Simulation summary

SnGe2Pb2 (Cm) was studied in hybrid DFT (HSE06), where its formation energy from the elements equals 0.20 eV/atom. Nb2S5 (C2/c) was studied in vdW-DF2 (remark: doubtful: it includes the strain energy of another functional's geometry), where its formation energy from the elements equals -1.13 eV/atom. Sr2LuWO6 (C2/m) was studied in DFT (r2SCAN), where its formation energy from the elements equals -3.11 eV/atom. B4AsP3 (Cm) was studied in DFT (PBEsol), where its formation energy from the elements equals -0.31 eV/atom. Within DFT (PBEsol), In4GaAsSb4 (R3m) is found to have a formation energy from the elements of -0.09 eV/atom. Within WC, MgSiO3 (R32) (remark: doubtful: it includes the strain energy of another functional's geometry) is found to have a formation energy from the elements of -2.72 eV/atom. Experimentally, MgSiO3 (enstatite, Pbca) has a formation enthalpy of -1548.9 kJ/mol (298 K). Within WC, ScNi5 (F-43m) (remark: doubtful: it includes the strain energy of another functional's geometry) is found to have a formation energy from the elements of -0.25 eV/atom. Within WC, BaAuSi3 (I4mm) is found to have a formation energy from the elements of -0.44 eV/atom. Mg2Zn2SeS3 (C2) was studied in PET-OMat-S (machine-learned potential), where its formation energy from the elements equals -1.07 eV/atom. Within DFT (r2SCAN), Ir4NiPd3Si4 (I-42m) is found to have a formation energy from the elements of -0.39 eV/atom. Within SCAN, ZrTiNi4Si4 (Cmmm) is found to have a formation energy from the elements of -0.76 eV/atom. Within DFT (r2SCAN), Y2BiTe (R-3m) is found to have a formation energy from the elements of -1.37 eV/atom. MgPdTe (F-43m) was studied in DFT (r2SCAN), where its formation energy from the elements equals -0.75 eV/atom. Within SevenNet-0 (machine-learned potential), Mo3RuCN3 (Pm) is found to have a formation energy from the elements of -0.13 eV/atom. Mg2ZnAl6 (C2/m) was studied in PET-MAD-S 1.6 (machine-learned potential), where its formation energy from the elements equals 0.05 eV/atom. Li3CuCl4 (R3m) was studied in vdW-DF2, where its formation energy from the elements equals -1.79 eV/atom. ScInS3 (P2_1/m) was studied in optB88-vdW, where its formation energy from the elements equals -1.44 eV/atom. Zr2AgCu (P4/mmm) was studied in SOGGA, where its formation energy from the elements equals -0.07 eV/atom. Within rev-vdW-DF2, Cd6S5Se (P31m) is found to have a formation energy from the elements of -0.71 eV/atom. Within vdW-DF-cx, Ti3Se5Te (P3m1) (remark: doubtful: it includes the strain energy of another functional's geometry) is found to have a formation energy from the elements of -1.13 eV/atom. Within DFT (r2SCAN), Sr2CaZr3N6 (C2/m) is found to have a formation energy from the elements of -1.62 eV/atom. Within PET-MAD-S 1.6 (machine-learned potential), TiCd2 (P4/nmm) is found to have a formation energy from the elements of -0.04 eV/atom. Within mBEEF, GdMoN3 (Cmcm) (remark: doubtful: it includes the strain energy of another functional's geometry) is found to have a formation energy from the elements of -0.99 eV/atom. Within DFT (r2SCAN), ZnHgSe2 (Cm) is found to have a formation energy from the elements of -0.54 eV/atom. Within DFT-LDA, NaAgCdSiTe4 (I-4) (remark: doubtful: it includes the strain energy of another functional's geometry) is found to have a formation energy from the elements of -0.25 eV/atom. GaB2N2P (I-4m2) was studied in RPA@r2SCAN, where its formation energy from the elements equals -0.38 eV/atom. Ga7P2Sb5 (R3m) was studied in PBEsol+D3(BJ) (remark: doubtful: it includes the strain energy of another functional's geometry), where its formation energy from the elements equals -0.08 eV/atom. Au2AlGaS4 (I-4) was studied in WC, where its formation energy from the elements equals -0.48 eV/atom. Within DFT-LDA, Mn2Ru4Al3In3 (I4/mmm) (remark: doubtful: it includes the strain energy of another functional's geometry) is found to have a formation energy from the elements of -0.07 eV/atom. Within DFT (PBEsol), TaNi5 (Cmmm) is found to have a formation energy from the elements of -0.25 eV/atom. TiGaAs (P4/nmm) was studied in r2SCAN+SOC, where its formation energy from the elements equals -0.56 eV/atom. ZrPt2S6 (C2/m) was studied in HSE06+D3(BJ), where its formation energy from the elements equals -0.92 eV/atom.